Simulation summary

Task: estimate the PET-MAD-S 1.6 (machine-learned potential) result for In4AlAs5 (R3m).
Answer: elastic constant C44 23.63 GPa

Q: What does MACE-MPA-0+D3(BJ) (machine-learned potential) give for BiSbI6 (R3)?
A: The elastic constant C44 is 6.59 GPa and the Poisson's ratio (Hill average) is 0.215.

Task: estimate the SevenNet-l3i5 (machine-learned potential) result for MgZnO2 (P3m1).
Answer: elastic constant C44 42.38 GPa, Poisson's ratio (Hill average) 0.341, longitudinal speed of sound in a polycrystal 6.573 km/s, transverse speed of sound in a polycrystal 3.230 km/s and elastic Debye temperature 467.4 K

Q: What does MACE-MPA-0 (machine-learned potential) give for MgRuO3 (R3c)?
A: The elastic constant C44 is 80.39 GPa and the highest zone-centre vibration of the computed cell is 548.3 cm⁻¹.

Q: What does MACE-MPA-0 (machine-learned potential) give for GaBP2 (P3m1)?
A: The elastic constant C44 is 45.62 GPa, the Poisson's ratio (Hill average) is 0.288, the Vickers hardness (empirical estimate) is 6.974 GPa, the longitudinal speed of sound in a polycrystal is 6.420 km/s, the transverse speed of sound in a polycrystal is 3.504 km/s and the elastic Debye temperature is 464.4 K.

Q: What does PET-OMat-S (machine-learned potential) give for In2Te5 (diindium pentatelluride) (I4/m)?
A: The elastic constant C44 is 16.23 GPa, the highest zone-centre vibration of the computed cell is 178.7 cm⁻¹, the Poisson's ratio (Hill average) is 0.138, the longitudinal speed of sound in a polycrystal is 2.470 km/s, the transverse speed of sound in a polycrystal is 1.601 km/s and the elastic Debye temperature is 157.0 K.

Task: estimate the MACE-MPA-0 (machine-learned potential) result for In2AlPAs2 (P3m1).
Answer: elastic constant C44 22.13 GPa, Poisson's ratio (Hill average) 0.318, Vickers hardness (empirical estimate) 3.895 GPa, longitudinal speed of sound in a polycrystal 4.585 km/s, transverse speed of sound in a polycrystal 2.370 km/s and elastic Debye temperature 265.4 K

Q: What does PET-OMat-S (machine-learned potential) give for Ta5NbN6 (P-62m)?
A: The elastic constant C44 is 185.2 GPa, the Poisson's ratio (Hill average) is 0.263, the longitudinal speed of sound in a polycrystal is 6.477 km/s, the transverse speed of sound in a polycrystal is 3.675 km/s and the elastic Debye temperature is 537.8 K.